DFT results

cubic lithium manganese telluride (LiMn3Te4) (P-43m)
functional: r²SCAN
volume: 31 Å^3/atom

cubic zinc hafnium fluoride (ZnHfF6) (Fm-3m)
functional: PBE0
remark: without LO-TO splitting
top zone-centre optical mode: 670 1/cm

cubic yttrium magnesium nitride (Y3MgN) (Pm-3m), (100) surface
functional: r²SCAN
surface energy: 1.0 J/m²

Ba4Pd (I4/mmm)
functional: r2SCAN+rVV10
mass density: 4.10 g/cm³
decomposition energy ΔEd (compound minus competing phases): 8 meV/atom
cohesion energy: 2.92 eV per atom
total DOS at the Fermi energy: 0.62 per eV per atom

rhombohedral NaTeO3 (R3)
functional: HSE06
calculated VBM–CBM gap: 1.6 eV

rhombohedral rhenium boride (Re3B) (R-3c)
functional: r²SCAN
E_f: 0.0 eV per atom

orthorhombic magnesium cadmium antimonide (MgCdSb2) (P212121), temperature: 300
functional: Boltzmann equation in PET-MAD, on a structure that the potential relaxed and DFT didn't
coherence (tunnelling) conductivity normalised to total κL at 300 K (BTE, MLIP force constants): 7.00 %
Γ_4ph/Γ_total of heat-carrying modes (300 K, BTE, ML potential): 9.0 %
phonon MFP at 50% of cumulative κL at 300 K from the Boltzmann transport equation with an MLIP: 66.8 nm
κph(300 K) along a from Boltzmann transport with a machine-learned force field: 1.65 W/(m·K)
κph,b (300 K, MLIP + BTE): 1.42 W/(m·K)
MLIP-based BTE lattice thermal conductivity along c at 300 K: 1.50 W/(m·K)

CaPd4As2 (P42/mnm)
functional: r²SCAN
E_f: -0.7 eV per atom